First-principles data

## Be2Ge (Fm-3m)
DFT-LDA results
νH: 0.269
polycrystalline longitudinal sound velocity: 6.631 km s⁻¹
transverse wave speed cT in a polycrystalline solid: 3.726 km s⁻¹
Debye temperature from elastic constants: 533.3 K

## InSbTe2 (P4/mmm)
GAM results
remark: doubtful
νH: 0.305
polycrystalline longitudinal sound velocity: 2.905 km s⁻¹
transverse wave speed cT in a polycrystalline solid: 1.538 km s⁻¹
Debye temperature from elastic constants: 157.5 K

## Sr2ZrTaO6 (Fm-3m), on the lattice of Ba2ZrTaO6
r²SCAN results
νH: 0.278
polycrystalline longitudinal sound velocity: 6.323 km s⁻¹
transverse wave speed cT in a polycrystalline solid: 3.504 km s⁻¹
Debye temperature from elastic constants: 478.9 K

## B4SbAs3 (P-43m)
GGA-PBEsol results
νH: 0.162
empirical Vickers hardness estimate: 17.03 GPa
polycrystalline longitudinal sound velocity: 7.120 km s⁻¹
transverse wave speed cT in a polycrystalline solid: 4.523 km s⁻¹
Debye temperature from elastic constants: 604.8 K

## NS2 (Im-3)
rev-vdW-DF2 results
νH: 0.305

## TaRh3B (Pm-3m)
GGA-PBEsol results
νH: 0.416

## TaIrCu4 (F-43m)
GGA-PBEsol results
νH: 0.314
polycrystalline longitudinal sound velocity: 5.162 km s⁻¹
transverse wave speed cT in a polycrystalline solid: 2.689 km s⁻¹
Debye temperature from elastic constants: 386.8 K

## Ta6NiAl (Pm-3)
r²SCAN results
νH: 0.305
polycrystalline longitudinal sound velocity: 4.689 km s⁻¹
transverse wave speed cT in a polycrystalline solid: 2.485 km s⁻¹
Debye temperature from elastic constants: 323.0 K

## Fe7Pd (Pmmm)
r²SCAN results
νH: 0.331
polycrystalline longitudinal sound velocity: 5.686 km s⁻¹
transverse wave speed cT in a polycrystalline solid: 2.860 km s⁻¹
Debye temperature from elastic constants: 413.6 K

## PtNi3Al4 (Im-3m)
r²SCAN results
νH: 0.334
polycrystalline longitudinal sound velocity: 5.863 km s⁻¹
transverse wave speed cT in a polycrystalline solid: 2.924 km s⁻¹
Debye temperature from elastic constants: 420.7 K

## Sc4GeTe3 (Pm-3m)
GAM results
νH: 0.292
polycrystalline longitudinal sound velocity: 4.233 km s⁻¹
transverse wave speed cT in a polycrystalline solid: 2.294 km s⁻¹
Debye temperature from elastic constants: 260.6 K

## Ga2RuIr (Fm-3m)
r²SCAN results
νH: 0.301
polycrystalline longitudinal sound velocity: 5.396 km s⁻¹
transverse wave speed cT in a polycrystalline solid: 2.879 km s⁻¹
Debye temperature from elastic constants: 401.3 K

## SnZn3 (Pm-3m)
DFT-LDA results
νH: 0.457

## Hf3Pd (Pm-3n)
GGA-PBEsol results
νH: 0.377
polycrystalline longitudinal sound velocity: 3.690 km s⁻¹
transverse wave speed cT in a polycrystalline solid: 1.639 km s⁻¹
Debye temperature from elastic constants: 205.8 K

## MgAu2Al (Fm-3m)
r²SCAN results
νH: 0.378
polycrystalline longitudinal sound velocity: 3.765 km s⁻¹
transverse wave speed cT in a polycrystalline solid: 1.667 km s⁻¹
Debye temperature from elastic constants: 219.5 K

## Zr3Rh (Pm-3n), lattice fixed to that of Nb3Rh
GGA-PBEsol results
νH: 0.417
polycrystalline longitudinal sound velocity: 5.543 km s⁻¹
transverse wave speed cT in a polycrystalline solid: 2.096 km s⁻¹
Debye temperature from elastic constants: 277.4 K
experimental value: unstrained Zr3Rh (amorphous): Debye temperature = 191 K (calorimetric, low-temperature specific heat)

## CaMgAl4 (F-43m)
GGA-PBEsol results
νH: 0.312
polycrystalline longitudinal sound velocity: 6.326 km s⁻¹
transverse wave speed cT in a polycrystalline solid: 3.309 km s⁻¹
Debye temperature from elastic constants: 407.2 K

## NbMnAs (P-62m)
GGA-PBEsol results
remark: not the ground state
νH: 0.310
polycrystalline longitudinal sound velocity: 6.154 km s⁻¹
transverse wave speed cT in a polycrystalline solid: 3.230 km s⁻¹
Debye temperature from elastic constants: 445.7 K

## Rb2NbCl6 (Fm-3m), lattice fixed to that of Rb2NbBr6
AM05 results
νH: 0.212
polycrystalline longitudinal sound velocity: 1.690 km s⁻¹
transverse wave speed cT in a polycrystalline solid: 1.022 km s⁻¹
Debye temperature from elastic constants: 104.2 K

## Ba3CaTi4O10 (I4/mmm), lattice fixed to that of Ba3EuTi4O10
r²SCAN results
νH: 0.285
polycrystalline longitudinal sound velocity: 6.402 km s⁻¹
transverse wave speed cT in a polycrystalline solid: 3.510 km s⁻¹
Debye temperature from elastic constants: 482.2 K

## Cs2NaSbBr6 (Fm-3m)
r²SCAN results
νH: 0.270
polycrystalline longitudinal sound velocity: 2.770 km s⁻¹
transverse wave speed cT in a polycrystalline solid: 1.556 km s⁻¹
Debye temperature from elastic constants: 155.0 K

## double perovskite Cs2NaTbCl6
r²SCAN results
νH: 0.259
polycrystalline longitudinal sound velocity: 3.289 km s⁻¹
transverse wave speed cT in a polycrystalline solid: 1.877 km s⁻¹
Debye temperature from elastic constants: 197.2 K